DFT results

HISS gives Ga on Sn's site in rutile SnO2 (space group P42/mnm) (net spin 2 μB at charge +1 and 1 μB at charge 0, in a metastable form at charge 0) (remark: such values missed their lab check) a vertical emission energy for radiative capture of an electron by the defect in charge state +1 of 1.45 eV and a vertical excitation energy from the VBM to the defect level, initial charge state +1 of 2.60 eV.
HSE06 gives a Hg substitutional on Ti in rutile (O₂Ti) (total magnetic moment 1 μB for q = +1 and 0 μB for q = 0) (remark: one charge is never the lowest (negative U); depends on the cell's size; such energies were too low in their lab check) a vertical emission energy for radiative capture of an electron by the defect in charge state +1 of 1.61 eV and a vertical optical ionization energy, electron to the conduction band, initial charge state 0 of 3.41 eV.
HSE06 gives Ti on Y's site in cubic Y2O3 (space group Ia-3) (on the Y site with 6 O neighbours at a mean 2.28 Å, net spin 0 μB at charge +1 and 1 μB at charge 0) (remark: such energies were too low in their lab check) a vertical emission energy for radiative capture of an electron by the defect in charge state +1 of 0.75 eV and a vertical optical ionization energy, electron to the conduction band, initial charge state 0 of 3.26 eV.
DD-r2SCAN predicts that an Al vacancy adjacent to a C substitutional on N in wurtzite AlN (total magnetic moment 0 μB for q = +2 and 1 μB for q = +1) (remark: it has rearranged away from the named sites; the same atoms are lower as another defect; one charge is never the lowest (negative U); an unsure charge correction; such values missed their lab check) has a vertical emission energy for radiative capture of an electron by the defect in charge state +2 of 2.24 eV, a vertical optical ionization energy, electron to the conduction band, initial charge state +1 of 4.73 eV, a vertical transition energy for radiative hole capture, initial charge state +1 of 1.92 eV and a vertical excitation energy from the VBM to the defect level, initial charge state +2 of 4.40 eV.
r²SCAN gives Sn on C's site next to a vacancy of C in C (space group Fd-3m) (net spin 1 μB at charge -1 and 0 μB at charge -2) (remark: such energies were too low in their lab check) a vertical emission energy for radiative capture of an electron by the defect in charge state -1 of 1.62 eV, a vertical optical ionization energy, electron to the conduction band, initial charge state -2 of 1.66 eV, a vertical transition energy for radiative hole capture, initial charge state -2 of 2.70 eV and a vertical excitation energy from the VBM to the defect level, initial charge state -1 of 2.74 eV.
r²SCAN gives an As substitutional on Ga in beta-Ga₂O₃ (Ga site in a shell of 6 O, mean radius 2.00 Å, charge states +1 and 0 with net moments of 1 μB and 0 μB respectively, the +1 state being metastable) (remark: one charge is never the lowest (negative U); such energies were too low in their lab check) a vertical emission energy for radiative capture of an electron by the defect in charge state +1 of 0.12 eV and a vertical optical ionization energy, electron to the conduction band, initial charge state 0 of 2.30 eV.
DD-r2SCAN gives a vacancy of O next to a vacancy of O in HfZrO4 (space group Pc) (on the O site with 2 Hf + 1 Zr neighbours at a mean 2.11 Å and the O site with 2 Hf + 2 Zr neighbours at a mean 2.19 Å, net spin 1 μB at charge -1 and 0 μB at charge -2, in a metastable form at charge -1) (remark: one charge is never the lowest (negative U); the host also self-traps holes; such values missed their lab check) a vertical transition energy for radiative hole capture, initial charge state -2 of 4.56 eV and a vertical excitation energy from the VBM to the defect level, initial charge state -1 of 6.07 eV.
r²SCAN gives a F interstitial defect adjacent to a C substitutional in diamond cubic Si (space group Fd3̄m, no. 227) (net magnetization 1 μB (q = 0), 0 μB (q = -1), metastable geometry for q = -1) (remark: one charge is never the lowest (negative U); one charge would lose its carrier to a band; such energies were too low in their lab check) a vertical transition energy for radiative hole capture, initial charge state -1 of 0.74 eV.
HISS gives a N substitutional on O in monoclinic O₂Zr (space group P2₁/c, no. 14) (O site in a shell of 3 Zr, mean radius 2.09 Å, charge states +4 and +3 with net moments of 1 μB and 0 μB respectively, the +4 state being metastable) (remark: it has rearranged away from the named sites; one charge is never the lowest (negative U); the spin is unsure; the host also self-traps holes; such values missed their lab check) a vertical transition energy for radiative hole capture, initial charge state +3 of 0.50 eV and a vertical excitation energy from the VBM to the defect level, initial charge state +4 of 3.39 eV.
HISS predicts that a Fe substitutional on Hf in HfO₄Si (space group I4₁/amd, no. 141) (net magnetization 7 μB (q = +1), 6 μB (q = 0), metastable geometry for q = 0) (remark: such values missed their lab check) has a vertical emission energy for radiative capture of an electron by the defect in charge state +1 of 5.67 eV and a vertical excitation energy from the VBM to the defect level, initial charge state +1 of 2.54 eV.
HSE06 gives vanadium (V, which isn't a vacancy) on Si's site next to a vacancy of Si in 4H-SiC (space group P63mc) (on the hexagonal site of Si and the quasi-cubic site of Si, net spin 1 μB at charge -2 and 0 μB at charge -3) (remark: the spin is unsure; may be a broken-symmetry spin state; such energies were too low in their lab check) a vertical emission energy for radiative capture of an electron by the defect in charge state -2 of 0.11 eV, a vertical optical ionization energy, electron to the conduction band, initial charge state -3 of 0.85 eV, a vertical transition energy for radiative hole capture, initial charge state -3 of 2.29 eV and a vertical excitation energy from the VBM to the defect level, initial charge state -2 of 3.03 eV.
HISS gives a Zn vacancy adjacent to a Sn substitutional on Ga in GaInO₄Zn (space group P2/m, no. 10) (no cation disorder, net spin moment per supercell 1 μB in charge state 0 and 0 μB in charge state -1) (remark: one charge is never the lowest (negative U); such values missed their lab check) a vertical emission energy for radiative capture of an electron by the defect in charge state 0 of 1.30 eV, a vertical optical ionization energy, electron to the conduction band, initial charge state -1 of 3.81 eV, a vertical transition energy for radiative hole capture, initial charge state -1 of 0.23 eV and a vertical excitation energy from the VBM to the defect level, initial charge state 0 of 2.74 eV.
DD-r2SCAN predicts that Ti on Hf's site next to interstitial N in monoclinic HfO2 (space group P21/c) (net spin 1 μB at charge -2 and 0 μB at charge -3, in a metastable form at charge -2) (remark: one charge is never the lowest (negative U); the same atoms are lower as another defect; the host also self-traps holes; such values missed their lab check) has a vertical transition energy for radiative hole capture, initial charge state -3 of 1.47 eV and a vertical excitation energy from the VBM to the defect level, initial charge state -2 of 5.04 eV.
HISS gives a Rh substitutional on Ga in cubic AsGa (total magnetic moment 0 μB for q = +2 and 1 μB for q = +1) (remark: one charge would lose its carrier to a band; such values missed their lab check) a vertical emission energy for radiative capture of an electron by the defect in charge state +2 of 1.56 eV and a vertical excitation energy from the VBM to the defect level, initial charge state +2 of 0.16 eV.
r²SCAN gives an O vacancy adjacent to a C substitutional on O in α-quartz O₂Si (space group P3₂21, no. 154) (total magnetic moment 2 μB for q = 0 and 1 μB for q = -1) (remark: the spin is unsure; a lower electronic state was found; such energies were too low in their lab check) a vertical emission energy for radiative capture of an electron by the defect in charge state 0 of 1.90 eV, a vertical optical ionization energy, electron to the conduction band, initial charge state -1 of 4.20 eV, a vertical transition energy for radiative hole capture, initial charge state -1 of 2.41 eV and a vertical excitation energy from the VBM to the defect level, initial charge state 0 of 4.71 eV.
HSE06 predicts that a Zn substitutional on In in bixbyite In₂O₃ (space group Ia3̄, no. 206) (In site in a shell of 6 O, mean radius 2.19 Å, charge states 0 and -1 with net moments of 1 μB and 0 μB respectively, the 0 state being metastable) (remark: the same atoms are lower as another defect; the host also self-traps holes; such energies were too low in their lab check) has a vertical transition energy for radiative hole capture, initial charge state -1 of 0.23 eV and a vertical excitation energy from the VBM to the defect level, initial charge state 0 of 1.91 eV.
HISS predicts that P on Si's site next to a vacancy of N in β-Si3N4 (space group P63/m) (on the N site with 3 Si neighbours at a mean 1.74 Å, net spin 1 μB at charge -1 and 0 μB at charge -2) (remark: one charge is never the lowest (negative U); such values missed their lab check) has a vertical emission energy for radiative capture of an electron by the defect in charge state -1 of 0.31 eV, a vertical optical ionization energy, electron to the conduction band, initial charge state -2 of 3.32 eV, a vertical transition energy for radiative hole capture, initial charge state -2 of 3.30 eV and a vertical excitation energy from the VBM to the defect level, initial charge state -1 of 6.32 eV.
DD-r2SCAN predicts that a Cu substitutional on Ti in antiferrodistortive O₃SrTi (total magnetic moment 1 μB for q = +2 and 0 μB for q = +1) (remark: a lower electronic state was found; depends on the cell's size; may include a distortion of the host itself; such values missed their lab check) has a vertical emission energy for radiative capture of an electron by the defect in charge state +2 of 1.58 eV and a vertical excitation energy from the VBM to the defect level, initial charge state +2 of 2.17 eV.
r²SCAN gives an Au substitutional on Mg in B1 MgO (total magnetic moment 1 μB for q = 0 and 0 μB for q = -1) (remark: such energies were too low in their lab check) a vertical emission energy for radiative capture of an electron by the defect in charge state 0 of 1.58 eV, a vertical optical ionization energy, electron to the conduction band, initial charge state -1 of 4.15 eV, a vertical transition energy for radiative hole capture, initial charge state -1 of 1.54 eV and a vertical excitation energy from the VBM to the defect level, initial charge state 0 of 4.11 eV.
r²SCAN predicts that a Cu substitutional on Al in rhombohedral AlLaO₃ (total magnetic moment 1 μB for q = +1 and 2 μB for q = 0) (remark: such energies were too low in their lab check) has a vertical emission energy for radiative capture of an electron by the defect in charge state +1 of 3.63 eV and a vertical excitation energy from the VBM to the defect level, initial charge state +1 of 0.76 eV.
HISS gives a Tc substitutional on Ge in rutile GeO₂ (space group P4₂/mnm, no. 136) (total magnetic moment 1 μB for q = +2 and 2 μB for q = +1) (remark: such values missed their lab check) a vertical emission energy for radiative capture of an electron by the defect in charge state +2 of 3.42 eV and a vertical excitation energy from the VBM to the defect level, initial charge state +2 of 1.62 eV.